formula  space group  case  theory  remark  result
SnCu10Ge  C2/m  pressurized to 6 GPa  r²SCAN  -  longest Sn bond length in the first coordination shell 2.661 Å; ΔV/V -3.732 %
Ba2N2H  C2/c  -  HSE06  -  atomic volume 20.8 Å³ per atom
MgHgS2  Pmn21  -  TPSS  -  reciprocal of the direction-averaged inverse hole effective mass 0.960 m_0
BaMgC2O6  R-3  -  r²SCAN  -  conduction-band effective mass 0.94 m_0
Sn3Co2Mn  Cmmm  under biaxial strain of +2% in the (100) plane  PBEsol  -  net magnetization 0.51 μB/atom
HgZn3SeTe3  R3m  -  N12  without LO-TO splitting  highest phonon wavenumber at q = 0 (without LO–TO splitting) 218 cm^-1
Ti2VHfN4  Pmm2  -  PET-MAD-S 1.6 (machine-learned potential)  -  formation energy per atom -1.73 eV atom⁻¹
SnAlRe  I4mm  -  r²SCAN  -  atomic volume 16.4 Å³ per atom
In2Ni3Se2 shandite  -  pressurized to 4 GPa  SevenNet-0 (machine-learned potential)  -  min. optical phonon freq. at Γ (imag. as negative) 59.33 cm^-1
SrCsSb2As2  Pm  -  MACE-MPA-0 (machine-learned potential)  -  formation energy per atom -0.53 eV atom⁻¹
Mg2Ca3SrSe6  C2  -  PBEsol  doubtful: the cell and its end members may not have kept one structure  ΔE_mix vs. Immm Ca2MgSe3 and Immm Sr2MgSe3 4.556 meV per atom
Zn2Li2Na2Se3S  Cm  -  HSE06  -  reciprocal of the direction-averaged inverse hole effective mass 0.628 m_0; Hill-averaged shear modulus GH 20.33 GPa; VRH-averaged elastic modulus E 51.40 GPa; maximum phonon frequency at Γ (simulation cell) 427.8 cm^-1; ΔE_mix vs. P3m1 NaLiZnSe2 and P3m1 NaLiZnS2 16.50 meV per atom; Poisson's ratio (Voigt–Reuss–Hill average) 0.264
HfZr4Se10  P-3m1  +3% uniaxial strain along [11-20], other dimensions held  r²SCAN+rVV10  without LO-TO splitting  highest phonon wavenumber at q = 0 (without LO–TO splitting) 257 cm^-1
Y2TeS  P6_3/mmc  -  HSE06  -  atomic volume 24.6 Å³ per atom
In3Te4  R-3m  +1.5% uniaxial strain along [1-100], other dimensions held  rVV10  without LO-TO splitting  highest phonon wavenumber at q = 0 (without LO–TO splitting) 136 cm^-1
Au2RuAg  I-4m2  -  OFR2  -  atomic volume 16.2 Å³ per atom